Relaxed structures from a DFT study of the As vacancy at the As core of the Frank partial of vacancy type in GaAs (F-43m)

They can include metastable forms and reference structures, such as a clean host or a free molecule. Learned potentials proposed many of the starting structures, and made any amorphous part.

The defect in the dipole's cell (As307Ga308, charge +3), relaxed in r2SCAN:
615
Lattice="21.3215 -21.2769 -1.8854 20.0624 21.2769 1.9412 0 0 16.0337" pbc="T T T"
Ga 26.283 -11.033 0.027
As 26.293 -8.577 0.028
Ga 21.705 -7.75 0.05
Ga 28.536 -7.605 -0.007
As 33.071 -7.435 0.021
Ga 35.278 -6.242 0.048
As 21.713 -5.302 0.05
As 28.514 -5.201 0.012
Ga 24.017 -4.541 0.035
Ga 30.557 -3.875 0.026
As 35.282 -3.722 0.05
Ga 10.295 -3.627 -0.012
Ga 3.353 -2.947 0.049
As 24.104 -2.106 0.036
Ga 29.546 -1.693 0.035
Ga 26.372 -1.227 0.019
Ga 12.708 -1.042 -0.02
As 19.111 -18.333 0.103
Ga 21.495 -17.569 0.112
As 21.585 -15.107 0.083
Ga 23.937 -14.327 0.072
Ga 16.949 -14.096 0.084
As 23.968 -11.866 0.053
As 17.004 -11.628 0.076
Ga 19.35 -10.942 0.068
Ga 12.435 -10.406 0.086
As 19.382 -8.49 0.063
As 12.449 -7.943 0.099
Ga 14.81 -7.374 0.073
Ga 7.879 -6.634 0.057
As 14.838 -4.921 0.077
Ga 17.195 -4.332 0.069
As 7.928 -4.147 0.051
Ga 37.641 -2.839 0.061
As 17.257 -1.903 0.101
Ga 19.578 -1.159 0.07
As 3.498 -0.46 0.07
As 37.711 -0.345 0.059
Ga 9.464 7.6 1.76
As 9.532 10.05 1.849
As 7.359 6.214 1.95
As 14.11 7.665 1.92
As 16.317 11.044 1.95
Ga 11.684 11.362 1.898
As 27.474 -11.778 2.041
Ga 29.673 -10.596 1.984
As 29.761 -8.142 2.016
Ga 25.153 -7.761 2.037
Ga 31.894 -6.762 2.027
As 25.155 -5.312 2.038
Ga 27.416 -4.387 2.022
As 31.89 -4.259 2.033
As 4.511 -3.822 2.048
Ga 34.059 -2.92 2.047
As 27.731 -1.956 2.028
Ga 23.001 -1.244 2.047
As 34.068 -0.298 2.046
Ga 31.875 0.998 2.035
As 22.986 1.184 2.046
Ga 25.301 1.957 2.034
As 4.97 2.836 2.04
As 32.16 3.479 2.028
Ga 34.545 4.035 2.031
As 25.304 4.363 2.029
Ga 27.652 4.931 2.026
Ga 20.828 5.318 2.042
As 34.657 6.522 2.021
As 27.731 7.364 2.012
As 20.861 7.754 1.992
Ga 30.111 7.863 2.016
Ga 23.18 8.491 2
Ga 16.356 8.609 1.97
As 30.131 10.323 2.009
As 23.201 10.935 1.988
Ga 25.543 11.614 1.997
Ga 18.627 11.883 1.969
As 25.576 14.067 1.99
As 18.644 14.335 1.96
Ga 20.985 15.116 1.975
As 21.048 17.575 1.971
As 22.689 -18.396 2.123
Ga 17.939 -17.483 2.105
As 25.122 -15.136 2.082
As 18.065 -15.004 2.089
Ga 20.423 -14.269 2.087
Ga 27.456 -14.277 2.051
As 20.48 -11.806 2.072
As 13.551 -11.333 2.078
Ga 22.813 -11.037 2.059
Ga 15.901 -10.711 2.078
As 22.843 -8.579 2.053
As 15.925 -8.253 2.077
As 8.967 -7.558 2.067
Ga 18.273 -7.617 2.068
Ga 11.317 -6.965 2.074
As 18.296 -5.175 2.073
As 11.326 -4.463 2.091
Ga 20.614 -4.449 2.056
Ga 13.713 -4.029 2.07
Ga 6.896 -3.154 2.059
As 20.688 -2.009 2.064
Ga 16.08 -1.056 2.067
As 7.173 -0.629 2.075
Ga 4.802 0.335 2.051
Ga 38.95 0.465 2.062
As 16.121 1.348 2.13
Ga 18.454 2.117 2.062
Ga 7.358 3.655 2.064
As 18.519 4.543 2.08
As 13.659 -1.561 2.152
Ga 13.955 5.289 2.233
As 11.544 4.787 2.644
As 12.562 1.711 3.623
As 10.856 6.979 3.641
Ga 12.926 8.344 3.89
As 12.901 10.76 3.911
Ga 15.148 11.809 3.948
As 15.156 14.277 3.941
Ga 26.271 -11.031 4.044
As 26.285 -8.575 4.044
Ga 28.519 -7.583 4.022
As 33.074 -7.437 4.033
As 28.506 -5.185 4.034
Ga 24.018 -4.541 4.045
Ga 30.557 -3.875 4.038
Ga 3.356 -2.948 4.045
As 24.107 -2.107 4.05
Ga 29.549 -1.692 4.023
Ga 26.376 -1.228 4.043
As 3.498 -0.462 4.026
Ga 1.157 0.409 4.014
As 30.536 0.505 4.043
Ga 35.36 0.523 4.044
As 26.4 1.153 4.045
Ga 21.845 2.031 4.037
As 35.62 3.053 4.04
Ga 3.756 3.667 4.029
As 28.74 4.123 4.048
As 21.915 4.463 4.046
Ga 31.129 4.481 4.044
Ga 24.23 5.2 4.047
As 31.216 6.94 4.026
Ga 33.58 7.481 4.027
As 24.28 7.63 4.007
As 17.474 7.809 3.984
Ga 26.622 8.281 3.995
Ga 19.773 8.608 3.997
As 26.651 10.717 3.995
As 19.767 11.053 3.978
Ga 29.026 11.252 4.009
Ga 22.094 11.812 3.989
As 22.131 14.268 3.98
Ga 24.483 14.979 3.996
Ga 17.477 15.15 3.959
As 17.507 17.615 3.954
Ga 19.875 18.413 3.969
As 19.97 20.889 3.965
As 19.111 -18.336 4.113
Ga 21.495 -17.574 4.124
As 21.582 -15.112 4.095
Ga 23.932 -14.331 4.086
Ga 16.945 -14.101 4.09
As 23.961 -11.869 4.066
As 17.002 -11.633 4.079
Ga 19.347 -10.944 4.076
Ga 12.441 -10.394 4.066
As 19.382 -8.492 4.069
As 12.45 -7.933 4.053
Ga 21.705 -7.75 4.058
Ga 14.807 -7.35 4.074
Ga 7.858 -6.645 4.072
Ga 35.281 -6.24 4.055
As 21.715 -5.303 4.057
As 14.828 -4.892 4.08
Ga 17.185 -4.309 4.071
As 7.892 -4.169 4.079
As 35.283 -3.72 4.05
Ga 37.642 -2.836 4.069
As 17.221 -1.881 4.065
Ga 19.549 -1.156 4.051
As 37.711 -0.343 4.064
As 19.526 1.276 4.075
Ga 14.884 2.171 4.106
As 8.528 2.652 4.116
Ga 17.421 5.384 4.088
Ga 10.252 -3.648 4.196
Ga 8.237 0.134 4.207
As 15.137 4.545 4.181
Ga 12.595 -0.583 4.26
Ga 10.925 3.292 4.498
Ga 28.615 1.833 4.801
As 10.299 -1.233 4.862
Ga 9.532 7.422 5.721
As 9.583 9.938 5.813
As 7.368 6.161 5.921
As 14.106 7.676 5.915
Ga 11.685 11.356 5.906
Ga 27.484 -14.3 6.047
As 27.486 -11.799 6.037
Ga 29.706 -10.657 5.95
As 29.777 -8.186 6.005
Ga 25.15 -7.757 6.049
Ga 31.893 -6.769 6.036
As 25.156 -5.308 6.049
Ga 27.416 -4.381 6.043
As 31.891 -4.261 6.045
As 27.75 -1.953 6.044
Ga 22.974 -1.252 6.047
Ga 31.934 0.876 6.046
As 22.931 1.175 6.037
Ga 25.218 1.919 6.032
As 4.96 2.828 6.049
As 32.156 3.416 6.037
Ga 34.529 4.025 6.043
As 25.344 4.347 6.032
Ga 27.678 5.065 6.03
As 34.652 6.514 6.034
As 27.716 7.463 6.019
As 20.87 7.749 6.006
Ga 30.113 7.884 6.023
Ga 23.185 8.49 6.011
Ga 16.357 8.609 5.981
As 30.137 10.34 6.016
As 23.197 10.93 5.997
As 16.321 11.047 5.958
Ga 25.541 11.587 6.006
Ga 18.631 11.885 5.978
As 25.564 14.041 6.002
As 18.645 14.338 5.967
Ga 20.986 15.116 5.98
As 21.049 17.576 5.973
As 22.692 -18.399 6.136
Ga 17.936 -17.483 6.112
As 25.136 -15.141 6.088
As 18.062 -15.004 6.097
Ga 20.419 -14.269 6.095
As 20.478 -11.806 6.08
As 13.539 -11.312 6.084
Ga 22.81 -11.035 6.069
Ga 15.896 -10.72 6.078
As 22.842 -8.578 6.062
As 15.92 -8.266 6.067
As 8.971 -7.577 6.074
Ga 18.267 -7.621 6.07
Ga 11.354 -7.105 6.085
As 18.289 -5.181 6.067
As 11.401 -4.674 6.092
Ga 20.605 -4.453 6.058
Ga 13.728 -4.01 6.096
As 4.456 -3.855 6.058
Ga 6.816 -3.19 6.079
Ga 34.074 -2.939 6.057
As 20.656 -2.016 6.056
As 13.828 -1.557 6.136
Ga 16.181 -1.024 6.099
As 6.885 -0.662 6.102
As 34.128 -0.33 6.056
Ga 4.643 0.344 6.065
Ga 38.957 0.462 6.072
As 16.053 1.382 6.115
Ga 18.394 2.13 6.08
Ga 7.377 3.612 6.073
As 18.514 4.552 6.087
Ga 20.823 5.311 6.052
Ga 13.983 5.288 6.186
As 11.591 4.682 6.615
Ga 28.613 1.833 7.273
As 10.307 -1.232 7.378
As 10.868 6.889 7.659
Ga 12.926 8.316 7.894
As 12.897 10.741 7.916
Ga 26.283 -11.035 8.043
As 26.292 -8.579 8.047
Ga 28.54 -7.617 8.021
As 33.075 -7.454 8.041
As 28.517 -5.209 8.039
Ga 10.257 -3.667 8.001
As 24.104 -2.104 8.046
Ga 26.37 -1.222 8.033
Ga 8.234 0.109 8.022
As 30.531 0.504 8.043
As 26.395 1.158 8.026
As 19.574 1.266 8.04
As 35.619 3.049 8.047
Ga 3.763 3.661 8.039
As 28.737 4.126 8.018
As 21.928 4.459 8.047
Ga 31.127 4.482 8.025
Ga 24.237 5.199 8.021
As 31.215 6.941 8.025
Ga 33.575 7.496 8.031
As 24.278 7.627 8.02
As 17.468 7.803 7.997
Ga 26.62 8.274 8.041
Ga 19.767 8.601 8.005
As 26.643 10.707 8.021
As 19.76 11.045 7.987
Ga 29.014 11.242 8.02
Ga 15.145 11.805 7.954
Ga 22.086 11.799 7.999
As 15.154 14.277 7.95
As 22.112 14.252 7.99
Ga 24.459 14.953 8
Ga 17.478 15.151 7.968
As 17.51 17.617 7.963
Ga 19.882 18.415 7.977
As 19.994 20.891 7.974
As 19.107 -18.335 8.12
Ga 21.49 -17.571 8.127
As 21.584 -15.109 8.099
Ga 23.937 -14.327 8.086
Ga 16.946 -14.096 8.098
As 23.967 -11.866 8.07
As 17.002 -11.629 8.085
Ga 19.346 -10.943 8.082
Ga 12.432 -10.41 8.102
As 19.38 -8.492 8.073
As 12.446 -7.951 8.113
Ga 21.702 -7.749 8.064
Ga 14.812 -7.394 8.072
Ga 7.858 -6.656 8.074
Ga 35.279 -6.249 8.069
As 21.711 -5.303 8.06
As 14.846 -4.955 8.063
Ga 24.013 -4.538 8.05
Ga 17.194 -4.333 8.076
As 7.894 -4.185 8.07
Ga 30.558 -3.878 8.05
As 35.283 -3.726 8.069
Ga 3.347 -2.958 8.065
Ga 37.642 -2.841 8.08
As 17.25 -1.909 8.092
Ga 29.548 -1.695 8.057
Ga 19.568 -1.166 8.077
Ga 12.613 -0.719 8.11
As 3.484 -0.472 8.088
As 37.711 -0.347 8.078
Ga 1.15 0.406 8.057
Ga 35.36 0.519 8.07
Ga 21.877 2.027 8.05
As 8.554 2.637 8.119
Ga 17.411 5.377 8.095
Ga 15.012 2.165 8.204
As 15.11 4.556 8.183
Ga 10.915 3.412 8.591
As 12.661 1.628 8.963
Ga 9.516 7.398 9.745
As 9.588 9.914 9.81
As 7.367 6.128 9.931
As 14.092 7.684 9.935
Ga 11.69 11.334 9.918
Ga 27.476 -14.295 10.044
As 27.488 -11.8 10.039
Ga 29.726 -10.696 9.974
As 29.786 -8.216 10.016
Ga 31.897 -6.789 10.047
Ga 27.411 -4.384 10.037
As 27.724 -1.953 10.043
As 23.003 1.183 10.05
Ga 25.312 1.959 10.046
As 32.158 3.479 10.045
Ga 34.543 4.034 10.048
As 25.305 4.365 10.045
Ga 27.653 4.93 10.043
As 34.654 6.521 10.037
As 27.731 7.362 10.029
As 20.859 7.753 10.02
Ga 30.109 7.862 10.032
Ga 23.176 8.487 10.022
Ga 16.349 8.607 9.99
As 30.127 10.321 10.025
As 23.193 10.927 10.007
As 16.315 11.044 9.968
Ga 25.533 11.601 10.015
Ga 18.624 11.88 9.986
As 25.558 14.047 10.007
As 18.641 14.333 9.978
Ga 20.981 15.111 9.992
As 21.042 17.57 9.988
As 22.685 -18.4 10.135
Ga 17.937 -17.481 10.121
As 25.131 -15.144 10.085
As 18.063 -15.002 10.105
Ga 20.422 -14.268 10.102
As 20.478 -11.804 10.088
As 13.549 -11.336 10.095
Ga 22.812 -11.035 10.075
Ga 15.902 -10.723 10.091
As 22.839 -8.578 10.068
As 15.928 -8.271 10.081
Ga 25.149 -7.761 10.051
As 8.958 -7.572 10.085
Ga 18.274 -7.627 10.08
Ga 11.307 -6.986 10.092
As 25.151 -5.31 10.053
As 18.303 -5.188 10.074
As 11.318 -4.494 10.099
Ga 20.618 -4.454 10.068
As 31.894 -4.279 10.051
Ga 13.722 -4.143 10.067
As 4.491 -3.844 10.069
Ga 6.874 -3.199 10.086
Ga 34.059 -2.928 10.066
As 20.7 -2.016 10.063
As 13.71 -1.733 10.075
Ga 23.008 -1.244 10.057
Ga 16.093 -1.084 10.077
As 7.135 -0.693 10.107
As 34.065 -0.302 10.064
Ga 4.788 0.308 10.071
Ga 38.948 0.463 10.082
Ga 31.873 0.997 10.052
As 16.268 1.313 10.074
Ga 18.544 2.115 10.059
As 4.976 2.808 10.057
Ga 7.383 3.564 10.091
As 18.545 4.54 10.075
Ga 20.843 5.318 10.051
Ga 13.982 5.303 10.204
As 11.582 4.734 10.721
As 12.734 1.532 11.449
As 10.834 6.9 11.705
Ga 12.899 8.3 11.923
As 12.89 10.725 11.939
Ga 26.283 -11.039 12.048
Ga 28.53 -7.605 12.012
As 28.511 -5.201 12.033
Ga 30.556 -3.878 12.046
Ga 29.545 -1.695 12.032
Ga 1.155 0.404 12.035
Ga 15.069 2.162 11.973
Ga 3.749 3.659 12.035
As 31.215 6.937 12.042
Ga 33.578 7.479 12.044
As 24.282 7.627 12.026
As 17.449 7.798 12.011
Ga 26.623 8.277 12.013
Ga 19.751 8.603 12.021
As 26.646 10.711 12.013
As 19.754 11.045 11.998
Ga 29.02 11.243 12.027
Ga 15.136 11.789 11.969
Ga 22.083 11.802 12.008
As 15.151 14.261 11.962
As 22.118 14.255 12
Ga 24.47 14.961 12.013
Ga 17.471 15.139 11.979
As 17.504 17.606 11.974
Ga 19.871 18.406 11.988
As 19.967 20.883 11.986
As 19.111 -18.334 12.128
Ga 21.495 -17.572 12.137
As 21.587 -15.11 12.107
Ga 23.942 -14.332 12.094
Ga 16.946 -14.1 12.108
As 23.968 -11.87 12.076
As 17.001 -11.632 12.099
Ga 19.347 -10.945 12.093
Ga 12.439 -10.401 12.086
As 26.289 -8.581 12.05
As 19.38 -8.493 12.088
As 12.451 -7.942 12.072
Ga 21.703 -7.75 12.076
As 33.077 -7.464 12.055
Ga 14.819 -7.4 12.092
Ga 7.861 -6.649 12.093
Ga 35.278 -6.252 12.075
As 21.712 -5.303 12.075
As 14.857 -4.96 12.074
Ga 24.015 -4.541 12.062
Ga 17.205 -4.339 12.079
As 7.9 -4.172 12.107
As 35.282 -3.729 12.069
Ga 3.347 -2.96 12.065
Ga 37.64 -2.842 12.087
As 24.104 -2.106 12.067
As 17.268 -1.914 12.054
Ga 19.586 -1.17 12.058
Ga 26.371 -1.227 12.06
Ga 12.671 -0.808 12.092
As 3.495 -0.475 12.052
As 37.708 -0.346 12.082
As 30.533 0.502 12.06
Ga 35.358 0.522 12.06
As 26.394 1.154 12.067
As 19.595 1.263 12.07
Ga 21.894 2.029 12.054
As 8.574 2.617 12.14
As 35.619 3.053 12.057
As 28.737 4.119 12.067
As 15.184 4.536 12.143
As 21.921 4.461 12.062
Ga 31.126 4.479 12.062
Ga 24.233 5.2 12.067
Ga 17.457 5.374 12.079
Ga 10.265 -3.66 12.203
Ga 8.234 0.123 12.199
Ga 11.042 3.103 12.472
As 10.345 -1.222 12.833
Ga 28.612 1.829 12.822
Ga 9.538 7.328 13.833
As 9.607 9.866 13.843
As 7.339 6.152 13.932
Ga 11.689 11.32 13.944
As 27.487 -11.793 14.049
Ga 29.706 -10.649 13.954
As 29.776 -8.178 14.006
Ga 31.892 -6.765 14.045
Ga 27.418 -4.388 14.045
As 13.919 -1.629 14.031
As 16.147 1.336 14.016
As 4.946 2.828 14.047
Ga 27.676 5.063 14.05
As 13.982 7.515 13.956
As 27.717 7.46 14.037
As 20.869 7.747 14.02
Ga 30.113 7.88 14.041
Ga 16.248 8.525 13.998
Ga 23.185 8.49 14.027
As 30.135 10.335 14.034
As 23.196 10.929 14.014
As 16.282 10.985 13.979
Ga 25.541 11.586 14.023
Ga 18.597 11.851 13.996
As 25.564 14.04 14.02
As 18.628 14.312 13.987
Ga 20.971 15.1 14
As 21.04 17.563 13.994
As 22.692 -18.396 14.149
Ga 17.939 -17.481 14.129
As 25.133 -15.137 14.103
As 18.065 -15.001 14.114
Ga 20.424 -14.268 14.11
Ga 27.478 -14.292 14.074
As 20.481 -11.805 14.097
As 13.541 -11.313 14.103
Ga 22.815 -11.036 14.082
Ga 15.898 -10.722 14.105
As 22.844 -8.579 14.077
As 15.922 -8.269 14.104
Ga 25.154 -7.762 14.059
As 8.976 -7.576 14.092
Ga 18.269 -7.625 14.093
Ga 11.358 -7.106 14.104
As 25.156 -5.311 14.062
As 18.291 -5.184 14.093
As 11.414 -4.667 14.108
Ga 20.609 -4.455 14.082
As 31.889 -4.258 14.054
Ga 13.764 -4.091 14.077
As 4.47 -3.842 14.078
Ga 6.834 -3.166 14.103
Ga 34.073 -2.938 14.071
As 20.662 -2.017 14.083
As 27.747 -1.957 14.053
Ga 22.98 -1.252 14.07
Ga 16.268 -1.074 14.094
As 6.932 -0.626 14.142
As 34.127 -0.329 14.072
Ga 4.66 0.346 14.077
Ga 38.957 0.463 14.088
Ga 31.933 0.876 14.061
As 22.934 1.175 14.074
Ga 25.22 1.917 14.062
Ga 18.484 2.127 14.059
As 32.156 3.415 14.054
Ga 7.352 3.616 14.08
Ga 34.529 4.025 14.06
As 25.342 4.345 14.054
As 18.516 4.55 14.104
Ga 13.881 5.067 14.126
Ga 20.827 5.31 14.07
As 34.653 6.514 14.051
As 12.242 3.285 14.608
Ga 28.613 1.833 15.295
As 10.367 -1.132 15.36
As 10.718 6.829 15.867
Ga 8.274 0.281 16.041
Ga 3.76 3.667 16.049
As 28.738 4.126 16.036
Ga 31.128 4.481 16.042
Ga 24.232 5.198 16.042
As 31.216 6.94 16.044
Ga 33.576 7.495 16.049
As 24.28 7.627 16.035
As 17.454 7.804 16
Ga 12.835 8.209 15.957
Ga 19.76 8.6 16.012
As 12.879 10.666 15.951
As 26.645 10.709 16.038
As 19.757 11.044 16.002
Ga 29.017 11.241 16.038
Ga 15.117 11.771 15.974
Ga 22.086 11.802 16.014
As 15.145 14.253 15.969
As 22.117 14.256 16.007
Ga 24.467 14.963 16.017
Ga 17.467 15.138 15.986
As 17.505 17.608 15.98
Ga 19.877 18.411 15.995
As 19.992 20.888 15.992
Ga 1.157 0.41 16.069
As 30.532 0.505 16.06
Ga 35.361 0.521 16.085
As 26.397 1.154 16.052
As 19.547 1.273 16.086
Ga 21.861 2.029 16.084
Ga 15.365 2.26 16.083
As 8.583 2.861 16.116
As 35.622 3.051 16.064
As 21.919 4.46 16.072
Ga 17.42 5.385 16.123
Ga 26.621 8.275 16.057
As 15.088 4.6 16.199
Ga 10.751 4.349 16.254
